{"compound": "Ti(NMe2)4 adsorbed on bare anatase TiO2(101)", "system": "associative (non-dissociative) adsorption at 0.52 nm⁻²", "method": "r²SCAN+rVV10", "remark": "partly dissociated, with a bond stretched by over 18%; at best metastable, as a reacted form is lower in r2SCAN+rVV10", "net charge of the adsorbed species by Bader partitioning [e]": 0.42, "vacuum level shift upon adsorption [eV]": -0.80}
{"compound": "SiH₃(NiPr₂) adsorbed on the clean α-Al₂O₃(0001) surface", "system": "associative (non-dissociative) adsorption at 0.73 nm⁻²", "method": "r²SCAN+rVV10", "remark": "at best metastable, as a reacted form is lower in r2SCAN+rVV10", "net charge of the adsorbed species by Bader partitioning [e]": 0.00, "vacuum level shift upon adsorption [eV]": -0.57}
{"compound": "NiCp2 adsorbed on bare cubic TaN(100), distorted", "system": "associative (non-dissociative) adsorption at 0.65 nm⁻²", "method": "r²SCAN+rVV10", "remark": "partly dissociated, with a bond stretched by over 18%; the thin slab distorts; the surface is metastable, as it has a lower form", "net charge of the adsorbed species by Bader partitioning [e]": -0.94, "adsorbate-induced work function change [eV]": -0.12, "adsorbate spin magnetic moment from Hirshfeld partitioning (absolute value) [μ_B]": 0.02}
{"compound": "Mo₂N(001) slab (β phase, Mo/N termination) with Mo(HCl)(NH₂) adsorbed", "method": "rev-vdW-DF2", "remark": "some starts fell apart, so it may be short-lived", "net charge of the adsorbed species by Bader analysis [e]": -0.11, "adsorbate-induced work function change, one adsorbate per 1.08 nm² [eV]": -0.81, "highest unscaled harmonic adsorbate frequency ω_max [1/cm]": 3411}
{"compound": "NH₂ on Ru(0001) with 11.8 preadsorbed O atoms per nm²", "system": "cell cross-section 1.02 nm^2", "method": "rev-vdW-DF2", "net charge of the adsorbed species by Bader analysis [e]": -0.19, "change in work function due to adsorption [eV]": -0.57, "highest unscaled harmonic adsorbate frequency ω_max [1/cm]": 3412}
{"compound": "CH₃CH₂CH₂CH₂ on Mo(110)", "method": "rev-vdW-DF2", "net charge of the adsorbed species by Bader analysis [e]": -0.51, "adsorbate-induced work function change, one adsorbate per 1.12 nm² [eV]": -0.69, "highest unscaled harmonic adsorbate frequency ω_max [1/cm]": 3016}
{"compound": "aniline adsorbed on Si(111), with one H on each top Si atom", "system": "coverage 0.87 per nm², intact", "method": "r²SCAN+rVV10", "net charge of the adsorbed species by Bader partitioning [e]": 0.01, "vacuum level shift upon adsorption [eV]": 0.19}
{"compound": "SiH2SiH2 adsorbed on Si-terminated TaSi2(10-12)", "method": "rev-vdW-DF2", "remark": "an adsorbate has partly split", "net charge of the adsorbed species by Bader analysis [e]": -0.38, "adsorbate-induced work function change, one adsorbate per 1.53 nm² [eV]": -0.17, "highest unscaled harmonic adsorbate frequency ω_max [1/cm]": 2113}
{"compound": "SiH2(NHtBu)2 adsorbed on α-quartz SiO2(0001) with 9.7 geminal silanols per nm²", "system": "associative (non-dissociative) adsorption at 0.70 nm⁻²", "method": "r²SCAN+rVV10", "net charge of the adsorbed species by Bader partitioning [e]": 0.11, "vacuum level shift upon adsorption [eV]": -0.48}
{"compound": "Ge(100)-(2×1) with one H on each dimer atom and adsorbed ClF₃", "system": "associative (non-dissociative) adsorption at 0.78 nm⁻²", "method": "r²SCAN+rVV10", "remark": "at best metastable, as a reacted form is lower in r2SCAN+rVV10", "net charge of the adsorbed species by Bader partitioning [e]": -0.48, "vacuum level shift upon adsorption [eV]": 0.80}
{"compound": "CHCHCHCHC on Rh(111)", "method": "rev-vdW-DF2", "net charge of the adsorbed species by Bader analysis [e]": -0.48, "adsorbate-induced work function change, one adsorbate per 1.01 nm² [eV]": -0.74, "highest unscaled harmonic adsorbate frequency ω_max [1/cm]": 3064}
{"compound": "SiCl4 adsorbed on amorphous Si3N4 with 4.3 F and 4.3 NH per nm²", "system": "coverage 0.86 per nm², intact", "method": "r²SCAN+rVV10", "remark": "one small patch, and a learned potential made the glass; the surface is metastable, as it has a lower form", "net charge of the adsorbed species by Bader partitioning [e]": 0.02, "vacuum level shift upon adsorption [eV]": -0.08}
{"compound": "SiMe4 adsorbed on bare C54-TiSi2(001)", "system": "associative (non-dissociative) adsorption at 0.64 nm⁻²", "method": "r²SCAN+rVV10", "remark": "the thin slab distorts; the surface is metastable, as it has a lower form", "net charge of the adsorbed species by Bader partitioning [e]": -0.08, "adsorbate-induced work function change [eV]": -0.45}
{"compound": "Al(C2H5)(EtCp) adsorbed on Al/Ir-terminated IrAl(110)", "method": "rev-vdW-DF2", "net charge of the adsorbed species by Bader analysis [e]": 0.33, "adsorbate-induced work function change, one adsorbate per 1.79 nm² [eV]": -0.63, "highest unscaled harmonic adsorbate frequency ω_max [1/cm]": 3066}
{"compound": "atomic H adsorbed on TiN(111), with a full layer of F in the places of the next N", "system": "adsorbate density 1.08 nm^-2", "method": "r²SCAN+rVV10", "remark": "an idealized termination; a bond of the surface opens", "net charge of the adsorbed species by Bader partitioning [e]": -0.46, "adsorbate-induced work function change [eV]": 0.27, "adsorbate spin magnetic moment from Hirshfeld partitioning (absolute value) [μ_B]": 0.00}
{"compound": "SiICH₃* on Si/Ti-terminated Ti₅Si₃(0001)", "method": "rev-vdW-DF2", "remark": "the program warned about an electronic state", "net charge of the adsorbed species by Bader analysis [e]": -0.91, "adsorbate-induced work function change, one adsorbate per 1.44 nm² [eV]": 0.06, "highest unscaled harmonic adsorbate frequency ω_max [1/cm]": 3036}
{"compound": "Ta(CO)₂/Al₃Ta(110) (Al-terminated)", "method": "rev-vdW-DF2", "net charge of the adsorbed species by Bader analysis [e]": -0.54, "adsorbate-induced work function change, one adsorbate per 1.4 nm² [eV]": 0.69, "highest unscaled harmonic adsorbate frequency ω_max [1/cm]": 1899}
{"compound": "ZrCp(NMe2)3 adsorbed on bare Co(0001)", "system": "associative (non-dissociative) adsorption at 0.68 nm⁻²", "method": "r²SCAN+rVV10", "net charge of the adsorbed species by Bader partitioning [e]": -0.10, "adsorbate-induced work function change [eV]": -1.55, "adsorbate spin magnetic moment from Hirshfeld partitioning (absolute value) [μ_B]": 0.33}
{"compound": "Ir(acac)(CO)2 adsorbed on Ir(111) precovered with 5.6 NH per nm²", "system": "1.61 nm² cell, acac: acetylacetonate", "method": "rev-vdW-DF2", "remark": "the layer rearranges into a higher form than its reference, and a lower one may exist; the layer has a lower arrangement that the search missed; the search may have missed a lower arrangement of the layer", "net charge of the adsorbed species by Bader analysis [e]": -0.49, "change in work function due to adsorption [eV]": 0.16, "highest unscaled harmonic adsorbate frequency ω_max [1/cm]": 3098}
{"compound": "Ni(CH3C(CH2)CH3)Cl adsorbed on Al/Ni-terminated NiAl(110)", "method": "rev-vdW-DF2", "net charge of the adsorbed species by Bader analysis [e]": -0.89, "adsorbate-induced work function change, one adsorbate per 0.94 nm² [eV]": -0.53, "highest unscaled harmonic adsorbate frequency ω_max [1/cm]": 3046}
{"compound": "SiFI adsorbed on Si-terminated ZrSi2(021) (axes c < a < b)", "method": "rev-vdW-DF2", "net charge of the adsorbed species by Bader analysis [e]": -0.22, "adsorbate-induced work function change, one adsorbate per 0.92 nm² [eV]": 0.15, "highest unscaled harmonic adsorbate frequency ω_max [1/cm]": 795}
{"compound": "adsorbed PH₃ on an unsupported MoS₂ monolayer", "system": "associative (non-dissociative) adsorption at 0.72 nm⁻²", "method": "r²SCAN+rVV10", "net charge of the adsorbed species by Bader partitioning [e]": 0.01, "vacuum level shift upon adsorption [eV]": -0.10}
{"compound": "Sn(NMe2)4 adsorbed on bare Cu(111)", "system": "associative (non-dissociative) adsorption at 0.67 nm⁻²", "method": "r²SCAN+rVV10", "remark": "partly dissociated, with a bond stretched by over 18%; at best metastable, as a reacted form is lower in r2SCAN+rVV10", "net charge of the adsorbed species by Bader partitioning [e]": -0.39, "adsorbate-induced work function change [eV]": -0.70}
{"compound": "Rh(C2H4)Cl2 adsorbed on Al/Rh-terminated RhAl(110)", "method": "rev-vdW-DF2", "remark": "some starts fell apart, so it may be short-lived", "net charge of the adsorbed species by Bader analysis [e]": -1.24, "adsorbate-induced work function change, one adsorbate per 1.01 nm² [eV]": -0.40, "highest unscaled harmonic adsorbate frequency ω_max [1/cm]": 3126}